ωB97X-D3(BJ) gives an intermediate of the gas-phase silylation Ti(N(CH3)2)4 + SiH2Cl2 → Ti(N(CH3)2)3(SiHCl2) + HN(CH3)2 (singlet spin state, no reacting bonds other than Ti–N (old) and H–N (new)) a Ti-N distance (bond that the reaction breaks) of 2.12 Å, a Ti-N Mayer bond order (bond that the reaction breaks) of 0.54, a H-Si distance (bond that the reaction breaks) of 2.22 Å, a H-Si Mayer bond order (bond that the reaction breaks) of 0.53, a Ti-Si distance (bond that the reaction forms) of 4.29 Å and a Ti-Si Mayer bond order (bond that the reaction forms) of 0.03.